Relaxed structures from a DFT study of interstitial Be at the Sb core of the 90° Shockley partial in GaSb (F-43m)

They can include metastable forms and reference structures, such as a clean host or a free molecule. Learned potentials proposed many of the starting structures, and made any amorphous part.

The defect in the dipole's cell (BeGa288Sb288), relaxed in r2SCAN:
577
Lattice="21.2393 -21.3152 0.0118 23.7565 21.3152 -0.032 0 0 17.3492" pbc="T T T"
Sb 22.117 -18.205 0.01
Ga 24.593 -17.305 0.011
Sb 16.967 -14.638 0.006
Sb 24.484 -14.649 0.008
Ga 19.479 -13.75 0.011
Ga 26.951 -13.715 0.002
Sb 11.882 -11.113 0.019
Sb 19.443 -11.089 0.009
Sb 26.916 -11.074 0
Ga 21.954 -10.205 0.007
Sb 29.423 -7.562 -0.005
Sb 21.988 -7.546 0.009
Ga 16.985 -6.651 0.002
Ga 24.497 -6.652 0.006
Ga 31.915 -6.708 0.012
Ga 9.307 -6.624 0.012
Sb 31.952 -4.062 0.005
Sb 9.218 -3.958 0.015
Sb 17.109 -3.99 -0.002
Sb 24.619 -3.992 0.009
Ga 4.16 -3.098 0.011
Ga 19.661 -3.112 0.008
Ga 27.133 -3.093 0.002
Sb 20.014 -0.465 0.012
Ga 1.256 0.457 0.029
Ga 22.533 0.45 0.007
Sb 22.84 3.1 0.001
Sb 38.335 3.078 -0.002
Sb 15.506 3.232 0
Ga 33.061 3.926 0.017
Ga 25.36 4.009 -0.003
Ga 40.84 4.02 -0.018
Ga 17.983 4.052 0.001
Sb 33.084 6.614 -0.005
Sb 18.058 6.683 -0.002
Sb 25.488 6.667 -0.005
Ga 35.625 7.501 -0.008
Ga 20.54 7.561 -0.008
Ga 28.007 7.555 -0.006
Sb 13.116 10.194 -0.016
Sb 20.573 10.205 -0.014
Sb 28.056 10.218 -0.01
Ga 15.615 11.016 -0.004
Ga 23.058 11.105 -0.015
Ga 30.572 11.106 -0.007
Sb 15.599 13.644 0.011
Sb 23.031 13.759 -0.025
Sb 30.555 13.774 -0.016
Ga 25.52 14.659 -0.02
Sb 25.422 17.316 -0.03
Ga 34.458 -3.312 0.105
Sb 3.792 -0.443 0.094
Ga 8.602 0.433 0.074
Ga 14.937 0.672 0.344
Sb 34.951 -0.722 0.467
Ga 12.651 0.662 1.344
Sb 37.517 -0.687 1.877
Sb 13.229 -3.866 2.002
Sb 11.867 3.153 2.023
Sb 30.621 -11.089 2.146
Ga 13.174 -6.556 2.093
Ga 38.005 -3.304 2.115
Ga 15.858 -3.052 2.143
Ga 26.317 0.459 2.141
Ga 42.559 0.494 2.103
Ga 29.173 3.981 2.148
Ga 7.03 4.061 2.12
Ga 14.277 4.146 2.132
Ga 9.412 7.598 2.097
Sb 19.302 13.714 2.14
Ga 21.774 14.62 2.145
Sb 21.679 17.273 2.124
Ga 24.141 18.192 2.136
Sb 23.807 20.854 2.15
Sb 18.379 -18.186 2.178
Ga 20.877 -17.29 2.183
Sb 20.747 -14.639 2.177
Sb 28.186 -14.615 2.153
Ga 15.644 -13.811 2.177
Ga 23.243 -13.751 2.175
Sb 15.646 -11.119 2.171
Sb 23.202 -11.096 2.172
Ga 33.115 -10.268 2.164
Ga 10.619 -10.172 2.187
Ga 18.171 -10.215 2.18
Ga 25.693 -10.194 2.173
Sb 33.102 -7.639 2.177
Sb 10.636 -7.473 2.175
Sb 18.214 -7.541 2.188
Sb 25.724 -7.542 2.174
Ga 35.606 -6.884 2.214
Ga 20.744 -6.661 2.181
Ga 28.219 -6.655 2.165
Sb 5.463 -3.966 2.188
Sb 20.875 -3.997 2.19
Sb 28.323 -3.999 2.174
Ga 23.407 -3.093 2.18
Ga 30.822 -3.13 2.187
Ga 7.971 -3.021 2.227
Sb 31.095 -0.473 2.17
Sb 16.404 -0.435 2.243
Sb 23.752 -0.445 2.175
Ga 18.894 0.442 2.203
Ga 5.098 0.463 2.248
Sb 34.238 3.02 2.241
Sb 4.595 3.104 2.167
Sb 19.137 3.097 2.171
Sb 26.615 3.111 2.154
Ga 36.898 3.805 2.166
Ga 21.631 3.999 2.17
Sb 36.878 6.532 2.165
Sb 21.753 6.654 2.161
Sb 29.277 6.654 2.152
Sb 14.344 6.756 2.164
Ga 31.816 7.529 2.168
Ga 16.841 7.552 2.168
Ga 24.251 7.56 2.162
Sb 16.854 10.181 2.171
Sb 24.301 10.219 2.157
Sb 31.856 10.217 2.158
Ga 19.331 11.071 2.154
Ga 26.804 11.118 2.157
Sb 26.79 13.78 2.152
Ga 29.298 14.684 2.158
Sb 35.591 -4.274 2.26
Sb 7.685 -0.357 2.413
Ga 33.559 0.437 2.358
Sb 12.665 -0.384 3.872
Ga 12.081 -2.98 4.224
Be 36.862 -0.272 4.19
Ga 10.667 4.111 4.221
Sb 10.651 6.739 4.248
Sb 22.133 -18.198 4.348
Ga 24.609 -17.294 4.349
Sb 16.954 -14.664 4.346
Sb 24.486 -14.644 4.342
Ga 19.473 -13.769 4.347
Ga 26.965 -13.746 4.337
Sb 11.876 -11.121 4.35
Sb 19.442 -11.108 4.342
Sb 26.92 -11.097 4.337
Ga 14.385 -10.172 4.328
Ga 21.954 -10.215 4.342
Ga 29.402 -10.211 4.322
Sb 21.995 -7.556 4.342
Sb 29.411 -7.569 4.336
Sb 14.409 -7.476 4.301
Ga 31.902 -6.735 4.346
Ga 24.501 -6.648 4.342
Sb 39.245 -4.102 4.302
Sb 24.632 -3.993 4.344
Ga 4.126 -3.116 4.345
Ga 19.619 -3.092 4.35
Ga 27.143 -3.087 4.349
Sb 3.774 -0.456 4.347
Sb 41.456 -0.516 4.28
Ga 1.272 0.467 4.324
Sb 15.426 3.097 4.275
Sb 22.853 3.102 4.333
Sb 8.201 3.229 4.323
Ga 17.913 3.977 4.332
Ga 25.376 4.009 4.327
Ga 40.838 3.994 4.321
Sb 18.029 6.63 4.335
Sb 25.503 6.672 4.324
Ga 20.517 7.526 4.33
Ga 35.606 7.492 4.328
Ga 13.123 7.602 4.331
Ga 28.024 7.567 4.321
Sb 13.117 10.225 4.334
Sb 20.559 10.177 4.323
Sb 28.081 10.239 4.32
Ga 23.044 11.085 4.326
Ga 30.604 11.148 4.325
Sb 23.018 13.741 4.319
Sb 30.62 13.835 4.32
Ga 18.067 14.569 4.313
Ga 25.506 14.639 4.318
Sb 25.399 17.295 4.309
Ga 20.451 18.125 4.308
Ga 16.955 -6.617 4.353
Ga 9.39 -6.505 4.353
Sb 31.943 -4.096 4.362
Sb 17.046 -3.944 4.363
Sb 9.417 -3.794 4.356
Ga 34.425 -3.311 4.419
Sb 19.976 -0.445 4.422
Sb 27.461 -0.438 4.353
Ga 15.149 0.425 4.392
Ga 22.522 0.452 4.361
Ga 29.985 0.476 4.375
Sb 38.309 3.031 4.355
Sb 30.388 3.111 4.353
Ga 32.972 3.956 4.4
Sb 33.057 6.632 4.36
Ga 15.623 11.022 4.35
Sb 15.611 13.644 4.374
Sb 34.583 -0.669 4.514
Ga 39.058 0.464 4.581
Ga 8.795 0.665 4.687
Ga 11.075 0.653 5.695
Sb 11.814 3.143 6.369
Ga 9.426 7.583 6.437
Sb 18.375 -18.211 6.519
Ga 20.87 -17.301 6.519
Sb 20.744 -14.646 6.517
Sb 28.187 -14.606 6.519
Ga 15.639 -13.807 6.509
Ga 23.242 -13.755 6.514
Sb 15.644 -11.12 6.491
Sb 23.2 -11.098 6.512
Sb 30.632 -11.094 6.483
Ga 10.616 -10.178 6.517
Ga 18.171 -10.226 6.506
Ga 25.692 -10.193 6.502
Ga 33.116 -10.238 6.509
Sb 18.218 -7.557 6.502
Sb 33.115 -7.61 6.517
Sb 10.633 -7.48 6.518
Sb 25.723 -7.539 6.511
Ga 35.608 -6.806 6.546
Ga 20.745 -6.671 6.506
Ga 13.168 -6.562 6.49
Ga 28.22 -6.647 6.507
Sb 5.437 -4.002 6.504
Sb 20.874 -4.011 6.502
Sb 28.33 -3.992 6.522
Sb 13.217 -3.869 6.479
Ga 38.066 -3.234 6.482
Ga 7.931 -3.051 6.503
Ga 23.401 -3.105 6.505
Ga 30.831 -3.104 6.534
Sb 23.729 -0.455 6.513
Ga 26.232 0.48 6.499
Ga 42.603 0.463 6.48
Sb 4.595 3.118 6.509
Sb 19.114 3.084 6.505
Sb 26.589 3.124 6.509
Ga 36.883 3.834 6.522
Ga 14.299 4.004 6.461
Ga 21.623 3.982 6.499
Ga 29.132 4.023 6.516
Ga 7.041 4.074 6.519
Sb 36.872 6.549 6.493
Sb 21.749 6.643 6.498
Sb 14.324 6.654 6.479
Sb 29.258 6.683 6.505
Ga 16.812 7.518 6.503
Ga 24.251 7.543 6.495
Ga 31.796 7.551 6.523
Sb 16.843 10.159 6.519
Sb 24.298 10.203 6.492
Sb 31.848 10.23 6.504
Ga 19.325 11.052 6.491
Ga 26.801 11.097 6.491
Sb 19.305 13.698 6.483
Sb 26.779 13.758 6.485
Ga 21.775 14.618 6.492
Ga 29.283 14.654 6.483
Sb 21.686 17.275 6.493
Ga 24.152 18.198 6.484
Sb 23.881 20.866 6.487
Sb 35.625 -4.185 6.584
Ga 15.81 -3.012 6.555
Sb 37.572 -0.633 6.551
Sb 31.18 -0.46 6.563
Sb 7.344 -0.435 6.609
Ga 18.666 0.444 6.584
Ga 4.869 0.458 6.553
Sb 34.249 3.015 6.574
Sb 16.064 -0.352 6.739
Ga 33.756 0.384 6.796
Sb 11.072 -0.413 8.202
Ga 11.716 -3.007 8.55
Sb 14.441 -7.53 8.635
Sb 41.409 -0.485 8.622
Ga 29.889 0.477 8.643
Ga 38.947 0.478 8.564
Ga 40.825 4.015 8.649
Ga 10.682 4.091 8.557
Sb 10.643 6.718 8.605
Ga 13.127 7.561 8.642
Sb 13.121 10.189 8.648
Sb 22.126 -18.205 8.69
Ga 24.6 -17.302 8.687
Sb 16.958 -14.645 8.678
Sb 24.488 -14.647 8.682
Ga 19.472 -13.754 8.683
Ga 26.954 -13.711 8.675
Sb 11.87 -11.12 8.686
Sb 19.437 -11.094 8.681
Sb 26.92 -11.071 8.674
Ga 14.392 -10.211 8.663
Ga 21.948 -10.209 8.678
Ga 29.411 -10.201 8.651
Sb 21.98 -7.551 8.682
Sb 29.428 -7.557 8.669
Ga 16.978 -6.657 8.673
Ga 24.487 -6.655 8.678
Ga 31.921 -6.705 8.684
Ga 9.305 -6.624 8.687
Sb 31.981 -4.061 8.698
Sb 39.238 -4.134 8.66
Sb 9.218 -3.959 8.69
Sb 17.102 -3.995 8.669
Sb 24.603 -3.998 8.682
Ga 4.163 -3.102 8.689
Ga 19.652 -3.117 8.676
Ga 27.108 -3.091 8.676
Sb 20 -0.469 8.677
Sb 27.384 -0.438 8.679
Ga 1.281 0.459 8.729
Ga 22.511 0.453 8.666
Sb 8.264 3.11 8.657
Sb 22.836 3.1 8.675
Sb 30.371 3.105 8.685
Sb 38.315 3.064 8.661
Sb 15.509 3.231 8.672
Ga 32.97 3.936 8.731
Ga 17.988 4.048 8.673
Ga 25.357 4.011 8.68
Sb 33.051 6.619 8.697
Sb 18.061 6.68 8.672
Sb 25.487 6.668 8.674
Ga 35.595 7.493 8.662
Ga 20.544 7.56 8.667
Ga 28.006 7.557 8.68
Sb 20.573 10.206 8.667
Sb 28.054 10.219 8.67
Ga 15.609 11.041 8.684
Ga 23.061 11.098 8.663
Ga 30.573 11.102 8.678
Sb 15.588 13.675 8.713
Sb 23.034 13.752 8.661
Sb 30.555 13.77 8.663
Ga 18.065 14.547 8.655
Ga 25.523 14.652 8.657
Sb 25.427 17.309 8.653
Ga 20.422 18.162 8.653
Ga 34.475 -3.262 8.776
Sb 3.808 -0.445 8.78
Ga 8.601 0.432 8.751
Ga 14.944 0.671 9.015
Sb 34.897 -0.668 9.061
Ga 12.656 0.662 10.016
Sb 37.581 -0.603 10.548
Sb 13.229 -3.867 10.675
Sb 11.87 3.153 10.697
Sb 18.372 -18.196 10.841
Sb 20.743 -14.642 10.847
Sb 28.188 -14.615 10.826
Ga 15.638 -13.81 10.85
Ga 23.239 -13.755 10.845
Sb 15.642 -11.12 10.841
Sb 23.197 -11.101 10.844
Sb 30.628 -11.089 10.816
Ga 33.13 -10.277 10.828
Ga 25.687 -10.2 10.845
Sb 33.123 -7.651 10.833
Sb 10.635 -7.474 10.849
Sb 25.713 -7.55 10.844
Ga 28.208 -6.667 10.836
Ga 13.173 -6.557 10.765
Sb 28.3 -4.014 10.838
Ga 38.012 -3.206 10.802
Ga 15.857 -3.052 10.817
Sb 31.032 -0.48 10.8
Ga 26.183 0.476 10.844
Ga 42.534 0.474 10.809
Sb 4.597 3.104 10.845
Sb 19.138 3.093 10.845
Ga 36.888 3.829 10.838
Ga 21.63 3.996 10.848
Ga 7.031 4.061 10.795
Ga 14.28 4.146 10.805
Sb 36.867 6.545 10.821
Sb 21.754 6.652 10.839
Sb 14.345 6.756 10.838
Ga 9.416 7.599 10.769
Ga 16.842 7.552 10.84
Ga 24.251 7.56 10.842
Sb 16.855 10.183 10.846
Sb 24.302 10.218 10.837
Sb 31.855 10.211 10.849
Ga 19.332 11.074 10.839
Ga 26.804 11.12 10.837
Sb 19.301 13.717 10.837
Sb 26.791 13.781 10.831
Ga 21.771 14.628 10.825
Ga 29.299 14.685 10.836
Sb 21.674 17.281 10.818
Ga 24.139 18.193 10.816
Sb 23.794 20.852 10.827
Ga 20.866 -17.294 10.851
Ga 10.616 -10.173 10.86
Ga 18.167 -10.217 10.853
Sb 18.207 -7.544 10.86
Ga 35.598 -6.793 10.914
Ga 20.735 -6.665 10.853
Sb 5.466 -3.966 10.867
Sb 20.858 -4.002 10.862
Ga 23.383 -3.098 10.851
Ga 30.792 -3.137 10.853
Ga 7.973 -3.021 10.904
Sb 16.405 -0.436 10.918
Sb 23.663 -0.444 10.865
Ga 18.896 0.438 10.879
Ga 5.101 0.463 10.933
Sb 34.244 2.971 10.902
Sb 26.591 3.116 10.852
Ga 29.151 3.999 10.869
Sb 29.265 6.665 10.852
Ga 31.812 7.521 10.879
Sb 35.575 -4.16 10.976
Sb 7.687 -0.357 11.093
Ga 33.544 0.366 11.1
Sb 12.668 -0.383 12.547
Ga 38.71 0.43 12.82
Ga 12.084 -2.979 12.899
Sb 41.277 -0.467 12.918
Ga 10.668 4.111 12.895
Sb 10.651 6.74 12.923
Sb 22.119 -18.202 13.02
Ga 24.597 -17.302 13.022
Sb 16.962 -14.657 13.011
Sb 24.475 -14.654 13.015
Ga 19.474 -13.764 13.015
Ga 26.954 -13.764 13.009
Sb 11.876 -11.117 13.021
Sb 19.442 -11.104 13.014
Sb 26.904 -11.119 13.009
Ga 14.388 -10.168 12.999
Ga 21.952 -10.217 13.013
Ga 29.386 -10.248 12.992
Sb 21.987 -7.559 13.014
Sb 29.38 -7.617 13.002
Sb 14.409 -7.474 12.975
Ga 31.879 -6.84 12.997
Ga 24.49 -6.657 13.012
Ga 16.955 -6.615 13.027
Ga 9.393 -6.506 13.029
Sb 31.879 -4.226 12.992
Sb 39.219 -4.056 12.995
Sb 24.607 -4.002 13.011
Sb 17.043 -3.943 13.04
Sb 9.421 -3.794 13.032
Ga 4.125 -3.111 13.021
Ga 19.616 -3.094 13.029
Ga 27.11 -3.103 13.005
Sb 3.758 -0.453 13.026
Sb 27.373 -0.449 13.005
Ga 29.873 0.436 12.961
Ga 1.246 0.462 13.008
Sb 15.425 3.098 12.951
Sb 22.843 3.103 13.019
Sb 30.41 3.062 13.034
Sb 38.311 3.072 12.978
Sb 8.202 3.23 12.998
Ga 17.913 3.972 13.007
Ga 25.363 4.017 13.017
Ga 40.825 3.999 12.973
Sb 18.03 6.625 13.006
Sb 25.498 6.678 13.01
Ga 20.517 7.523 13.006
Ga 35.614 7.496 12.998
Ga 13.125 7.602 13.006
Ga 28.017 7.58 13.011
Sb 13.118 10.224 13.009
Sb 20.56 10.174 13.001
Sb 28.08 10.249 13.004
Ga 15.621 11.029 13.018
Ga 23.043 11.09 13.003
Ga 30.604 11.155 13.006
Sb 15.609 13.656 13.04
Sb 23.017 13.746 12.996
Sb 30.622 13.84 12.998
Ga 18.054 14.608 12.997
Ga 25.504 14.644 12.994
Sb 25.398 17.3 12.987
Ga 20.422 18.197 12.972
Ga 34.298 -3.295 13.144
Sb 19.957 -0.445 13.114
Ga 15.152 0.426 13.069
Ga 22.492 0.455 13.066
Ga 33.04 3.875 13.09
Sb 33.078 6.579 13.055
Ga 8.798 0.666 13.363
Sb 33.809 -0.7 13.6
Ga 11.077 0.653 14.37
Sb 31.201 -0.653 14.962
Sb 11.814 3.144 15.045
Ga 30.753 -3.252 15.143
Ga 37.966 -3.162 15.146
Sb 37.714 -0.49 15.071
Ga 42.496 0.455 15.112
Ga 14.298 4.008 15.137
Ga 9.424 7.579 15.113
Sb 19.302 13.705 15.149
Sb 21.669 17.299 15.146
Sb 23.807 20.87 15.148
Sb 18.352 -18.207 15.182
Ga 20.851 -17.308 15.189
Sb 20.734 -14.652 15.189
Sb 28.183 -14.609 15.194
Ga 23.232 -13.766 15.188
Ga 15.694 -13.75 15.178
Sb 15.67 -11.079 15.165
Sb 23.188 -11.11 15.186
Sb 30.629 -11.099 15.158
Ga 10.622 -10.181 15.194
Ga 18.192 -10.201 15.181
Ga 25.678 -10.215 15.176
Ga 33.116 -10.246 15.189
Sb 25.7 -7.566 15.182
Sb 33.109 -7.621 15.194
Sb 10.637 -7.482 15.195
Sb 18.23 -7.539 15.178
Ga 35.604 -6.815 15.212
Ga 20.755 -6.661 15.183
Ga 28.194 -6.699 15.174
Ga 13.17 -6.561 15.166
Sb 35.576 -4.189 15.247
Sb 28.261 -4.055 15.178
Sb 5.437 -3.997 15.178
Sb 20.88 -4.004 15.181
Sb 13.219 -3.869 15.156
Ga 23.407 -3.101 15.185
Ga 7.933 -3.049 15.178
Ga 15.811 -3.012 15.233
Sb 23.74 -0.453 15.203
Ga 4.866 0.459 15.226
Ga 26.247 0.478 15.188
Sb 4.59 3.118 15.182
Sb 19.108 3.084 15.185
Sb 26.601 3.122 15.183
Ga 21.615 3.983 15.18
Ga 29.153 4.009 15.17
Ga 37.019 3.977 15.173
Ga 7.037 4.072 15.193
Sb 21.746 6.642 15.176
Sb 36.942 6.646 15.165
Sb 14.322 6.657 15.157
Sb 29.268 6.674 15.177
Ga 16.813 7.512 15.171
Ga 24.244 7.549 15.174
Ga 31.808 7.544 15.188
Sb 16.845 10.15 15.179
Sb 24.296 10.208 15.168
Sb 31.854 10.225 15.175
Ga 19.323 11.057 15.163
Ga 26.798 11.106 15.169
Sb 26.778 13.765 15.161
Ga 21.767 14.64 15.159
Ga 29.282 14.661 15.157
Ga 24.139 18.209 15.153
Sb 7.343 -0.433 15.282
Ga 18.66 0.444 15.274
Sb 34.502 3.047 15.258
Sb 16.06 -0.352 15.421
Ga 35.259 0.47 15.454
Sb 11.072 -0.414 16.876
Ga 11.716 -3.007 17.225
Ga 38.897 0.468 17.233
Ga 10.681 4.091 17.232
Ga 14.403 -10.202 17.341
Ga 29.407 -10.205 17.327
Sb 14.446 -7.523 17.313
Sb 39.222 -4.108 17.282
Sb 41.372 -0.478 17.315
Sb 27.545 -0.45 17.288
Ga 30.126 0.459 17.255
Sb 8.263 3.111 17.331
Sb 30.458 3.103 17.31
Sb 10.641 6.718 17.282
Ga 13.123 7.565 17.322
Ga 18.059 14.562 17.312
Ga 20.414 18.171 17.316
